Simulation summary

[DFT (r2SCAN)] tetragonal yttrium pyrogermanate, at T = 300 K: lattice thermal conductivity κ_L in the a direction = 4.4 W/m-K, κ_L along b = 4.4 W/m-K, c-axis lattice thermal conductivity = 4.8 W/m-K
[r²SCAN+U] trigonal Ba3CoRu2O9 (P-3m1), at T = 300 K: median MFP of heat-carrying phonons = 37 nm, median heat-carrier speed = 3.0 km/s, median phonon scattering time for heat-carrying modes = 11 ps
[DFT (r2SCAN)] monoclinic Sb3O4F (P2/c) (remark: has imaginary modes): softest phonon mode frequency (negative if unstable) = -40 cm⁻¹, maximum phonon frequency = 796 cm⁻¹, maximum ω_LO(Γ) = 792 cm⁻¹
[r²SCAN with spin–orbit coupling] rutile-type zinc fluoride, n-type carriers: S at carrier concentration 1e+18 cm⁻³ and T = 300 K = -391 μV K⁻¹, S at carrier concentration 1e+19 cm⁻³ and T = 300 K = -201 μV K⁻¹, S at carrier concentration 1e+20 cm⁻³ and T = 300 K = -62 μV K⁻¹
[DFT (r2SCAN)] monoclinic Sr2SnIrO6 (P2_1/c): RMS atomic displacement (Ir, a axis, 298 K) = 0.052 Å, rms displacement u_rms of Ir along [010] at T = 298 K = 0.051 Å, rms displacement of Ir along c at 298 K = 0.051 Å, RMS atomic displacement (O, a axis, 298 K) = 0.085 Å, rms displacement u_rms of O along [010] at T = 298 K = 0.091 Å, rms displacement of O along c at 298 K = 0.088 Å
[DFT (r2SCAN)] CaCrO4 (I41/amd): Raman shift Δν̃ of the most intense peak = 938 cm⁻¹, percentage contribution of the strongest mode to the total integrated Raman intensity = 37, absolute Raman scattering efficiency of the strongest line = 390 ×10⁻⁹ per cm per sr, combined scattering efficiency of all Raman-active modes = 1000 ×10⁻⁹ per cm per sr, average electronic dielectric constant = 3.41
[r²SCAN+rVV10] C8H4N4O2Pb (C2221) (remark: has imaginary modes): softest phonon mode frequency (negative if unstable) = -19 cm⁻¹, maximum phonon frequency = 3173 cm⁻¹
[DFT (r2SCAN)] orthorhombic strontium borohydride (Pbcn): mean atomic volume = 10.1 Å³/atom
[r²SCAN with spin–orbit coupling] orthorhombic Cu2HgSnSe4 (Pmn2_1), p-type conduction (remark: The undoped crystal's own electrons and holes change the coefficient by 10 μV/K or more up to 10¹⁹ per cm³ at 300 K, up to 10²⁰ at 600 K and up to 10²⁰ at 900 K, and the second set's often at heavier doping and lower temperature too. Those values, of which some even have their sign reversed, hang on the gap, and on giving electrons and holes the same relaxation time. r2SCAN can close a real gap): maximum S²σ/τ at room temperature for abs(S) ≥ 100 μV/K = 7.7 ×10¹⁰ W/(m K² s)
[r²SCAN with spin–orbit coupling] tetragonal AuInTe2 (I-42m), p-type conduction: S at carrier concentration 1e+18 cm⁻³ and T = 600 K = 693 μV K⁻¹, S at carrier concentration 1e+19 cm⁻³ and T = 600 K = 495 μV K⁻¹, S at carrier concentration 1e+20 cm⁻³ and T = 600 K = 299 μV K⁻¹, S at carrier concentration 1e+21 cm⁻³ and T = 600 K = 120 μV K⁻¹
[r²SCAN+rVV10] trigonal GST-147: Ge-projected ⟨ω_ph⟩ = 90 cm⁻¹, Sb-projected ⟨ω_ph⟩ = 89 cm⁻¹, Te-projected ⟨ω_ph⟩ = 91 cm⁻¹
[r²SCAN+U] monoclinic MgNiF5 (P2_1/c), at T = 300 K: κ_L ∥ a (within one 100 nm grain) = 2.7 W/m-K, κ_L along b in a single 100 nm grain = 3.2 W/m-K, phonon thermal conductivity in the c direction inside one 100 nm grain = 2.3 W/m-K
[r²SCAN+U] monoclinic Ba3Mo2O8 (C2): vibrational Helmholtz free energy at 50 K = 52 meV per atom, vibrational Helmholtz free energy at 100 K = 49 meV per atom, vibrational Helmholtz free energy at 200 K = 32 meV per atom, vibrational Helmholtz free energy at 298 K = 6 meV per atom, vibrational Helmholtz free energy at 600 K = -112 meV per atom, vibrational Helmholtz free energy at 1000 K = -324 meV per atom
[DFT (r2SCAN)] monoclinic Ca5Si2N6 (C2/m), at T = 600 K: 100 × F_cubic/F_harmonic at classical thermal displacements = 21, % of heat-carrying phonon scattering from 4ph processes = 18, Wigner coherence term as a percentage of total κ_L = 56
[DFT (r2SCAN)] monoclinic AgSeO4 (C2/c): constant-volume specific heat (Cv, 298 K) = 0.447 J g⁻¹ K⁻¹
[DFT (r2SCAN)] orthorhombic Ag2ZnSiS4 (Pmn2_1): one-dimensional r.m.s. amplitude of vibration of silver atoms at 0 K = 0.054 Å, one-dimensional r.m.s. amplitude of vibration of zinc atoms at 0 K = 0.050 Å, one-dimensional r.m.s. amplitude of vibration of silicon atoms at 0 K = 0.048 Å, one-dimensional r.m.s. amplitude of vibration of sulfur atoms at 0 K = 0.052 Å